DFT results

Na2Mg2SbAs (P4/nmm), 2/2 superlattice by r2SCAN → formation energy per atom -0.71 eV atom⁻¹
Zn2Hg2SSe3 (P3m1) by Stillinger-Weber (force field) → minimum optical phonon frequency ω_min at the Γ point (imaginary modes negative) 35.83 cm^-1
K6H4IBr (C2/m) by DD-r2SCANH → calculated VBM–CBM gap 6.41 eV
Hf2ZnGa (Amm2) by N12 → formation energy per atom -0.39 eV atom⁻¹
Mg5S3Se2 (Cm), +2.4% isotropic strain within the (001) plane by PET-OMAD-S (machine-learned potential) → strain energy Es 4.592 meV per atom, mean in-plane stress (negative in compression) 1.317 GPa
LiMgInO3 (Imm2) by MACE-MPA-0+D3(BJ) (machine-learned potential) → bulk modulus 132 GPa
Zr2PtSe3STe2 (Cm) by PET-OMat-S+D3(BJ) (machine-learned potential) → arithmetic mean of the Voigt and Reuss shear moduli 23.93 GPa, Hill-averaged Young's modulus 58.60 GPa, highest Γ-point phonon frequency of the simulation cell 369.9 cm^-1, isotropic Poisson ratio (VRH) 0.224
BaCaIn2Al2Te8 (P422) by MACE-MPA-0 (machine-learned potential) → arithmetic mean of the Voigt and Reuss shear moduli 12.74 GPa, Hill-averaged Young's modulus 31.52 GPa, highest Γ-point phonon frequency of the simulation cell 286.2 cm^-1, formation energy referenced to the P4/nbm phases of BaInAlTe4 and CaInAlTe4 4.503 meV per atom, isotropic Poisson ratio (VRH) 0.237, polycrystalline longitudinal sound velocity 2.783 km/s
monoclinic V6C5 (C2/m) by r2SCAN → average distance from the V site to its 5 nearest neighbors 2.048 Å
TeCl (C2/m) by HSE06+D3(BJ) → formation energy per atom -0.42 eV atom⁻¹
InGaY4Sb6 (Cm) by HSE06 → calculated VBM–CBM gap 0.00 eV
low-pressure Mg3BN3, at a pressure of 12 GPa by SCAN0 → calculated Eg (direct) 3.647 eV